Computed values

* short-circuited metal-insulator-metal stack (metal: Mo(110), insulator: wurtzite Al0.67Sc0.33N(0001)), 8 cation planes thick, ordered alloy with zigzag chains of the rarer cation, bcc Mo strained to fit the film, abrupt single-domain model, with Al in place of the metal of the electrode's first plane at its top interface, polarized toward the top interface, planes counted from the interface that the polarization points away from: r²SCAN+rVV10 (remark: not checked against measurements; an electrode reconstructed) cation–anion polar displacement along the film normal in cation plane 1 0.54 angstrom, cation–anion polar displacement along the film normal in cation plane 2 0.51 angstrom, cation–anion polar displacement along the film normal in cation plane 3 0.52 angstrom, cation–anion polar displacement along the film normal in cation plane 4 0.52 angstrom, cation–anion polar displacement along the film normal in cation plane 5 0.52 angstrom, cation–anion polar displacement along the film normal in cation plane 6 0.51 angstrom
* MFM capacitor at 0 V (ferroelectric: Pca21 Hf0.5Zr0.5O2 (111), both electrodes: Pt (111)), 6 cation planes thick, ordered alloy, fcc Pt strained to fit the film, abrupt single-domain model, polarization counted from cubic fluorite, polarized from bottom to top, with one O vacancy just above cation plane 4 from the bottom (by its place in the cubic fluorite), on a site that is threefold in the bulk, one per 45 Å², neutral cell, planes counted from the interface that the polarization points away from: r²SCAN+rVV10 (remark: not checked against measurements; an electrode reconstructed; the defect may be spread over several sites) cation–anion polar displacement along the film normal in cation plane 1 -0.17 angstrom, cation–anion polar displacement along the film normal in cation plane 2 -0.10 angstrom, cation–anion polar displacement along the film normal in cation plane 3 -0.08 angstrom, cation–anion polar displacement along the film normal in cation plane 4 0.07 angstrom, cation–anion polar displacement along the film normal in cation plane 5 0.20 angstrom, cation–anion polar displacement along the film normal in cation plane 6 0.28 angstrom